| compound | space group | case | theory | remark | result |
|---|---|---|---|---|---|
| hexagonal La2O3 | #164 | Y-Al pair (Y_La–Al_La), charge +1, spin 1/2, about C1 symmetry, nucleus: La with 7 O at 2.37 to 2.87 Å, 2.58 Å from the atom with the most spin | HSE06 hybrid DFT | a lower, rearranged state exists; the isotropic part lacks core polarization | ¹³⁹La isotropic hyperfine coupling constant -17.1 MHz; ¹³⁹La dipolar hyperfine term A_dip (A∥ = A_iso + 2A_dip) -1.51 MHz |
| bare WC(0001), ending in W | - | ordered monolayer of the thiol C12H26S (R-SH → RS* + ½ H2, R = dodecyl), 3.9 molecules per nm², 2 per cell | optB88-vdW on rev-vdW-DF2 geometries | this kind of calculation missed its lab check; such changes were mostly too negative; noisy by about 0.05 eV | work function shift relative to the uncoated surface -2.13 eV |
| the reaction 5 Ni(dmap)2(g) + 3 AlI3(g) → Ni5Al3(s) + 5 Hdmap(g) + 5 CH3N(CH3)CH2C(CH3)O(g) + 9/2 I2(g) | - | Hdmap: 1-dimethylamino-2-propanol, dmap: 1-dimethylamino-2-propoxide | ωB97M-V with measured sublimation enthalpies and rev-vdW-DF2's formation energy of the solid | this method missed its lab check | ΔH_rxn(298 K) 4.19 eV |
| β-N4Si3 | - | B replacing Si (B_Si), neutral, 1 unpaired electron, averaged over directions | PBEsol (partly with r2SCAN force constants) + T-matrix and Boltzmann transport | the same calculation in r2SCAN missed its lab check; leaves out scattering by the defect's spin or reorientation; this method makes the pure crystal's conductivity far too high; sensitive to a small gap between the defect's levels | lattice contribution to the thermal conductivity at 300 K with 1 × 10¹⁷ defects per cm³ 163 W m⁻¹ K⁻¹; lattice thermal conductivity at 300 K for a defect concentration of 1 × 10¹⁸ cm⁻³ 162 W m⁻¹ K⁻¹; lattice thermal conductivity κl (300 K, 1e19 defects/cm³) 156 W m⁻¹ K⁻¹; lattice contribution to the thermal conductivity at 300 K with 1 × 10²⁰ defects per cm³ 120 W m⁻¹ K⁻¹; kL (300 K, defect conc. 1e21 cm⁻³) 55.7 W m⁻¹ K⁻¹ |
| additional H atom in a-W64B20N16 | - | in one cell, at the highest saddle of the easiest endless path, with nearby atoms W 1.79, W 1.81, W 1.83 Å away, without zero-point energy | PBEsol on rescaled r2SCAN geometries | not checked against measurements; for H in metallic glasses such barriers are mostly above the measured ones; a learned potential made the glass | permeation activation energy (per atom, referenced to gas-phase H2) 0.60 eV; activation energy for diffusion Qd 0.77 eV |
| pristine (001) facet of m-HfO2 | - | F atom (bonded to C) of intact adsorbed CHF3, coverage 0.95 per nm² | PBEsol ΔSCF on r2SCAN+rVV10 geometries | its lab check passed, but had no case like this; the surface is metastable, as it has a lower form; a bond of the surface opens | EB(F 1s) (adsorbate-free surface E_vac = 0, calibrated to one experimental line) 695.09 eV |
| zinc-blende SZn | - | H-vacancy pair (H_i–Vac_S), charge -1, C2v symmetry, atom: the defect's H, with 2 Zn as neighbours | r2SCAN meta-GGA | the cell may be too small | on-site force constant along the stiffest axis (all other atoms fixed) 8.43 eV/Å²; intermediate principal value of the onsite force-constant tensor Φii (all other atoms clamped) 1.62 eV/Å²; minimum principal value of the onsite force-constant tensor Φii (all other atoms clamped) 1.30 eV/Å²; decrease in harmonic zero-point energy on replacing hydrogen with deuterium 50 meV |
| amorphous Ga-Zn oxide (Ga:Zn = 1:5) | - | O atom (bonded to 4 Zn; 2.69 Å from the defect) at an O vacancy holding one H (charge +1; as H on metal; the missing O was bonded to 1 Ga and 3 Zn; nearest metals Ga at 1.8 Å, Zn at 2.1 Å, Zn at 2.6 Å, Zn at 2.8 Å and Ga at 3.2 Å) | HSE06 on r2SCAN geometries | such values missed their lab check; a learned potential made the glass | ¹⁷O quadrupole coupling C_Q (eQV_zz/h) -3.13 MHz |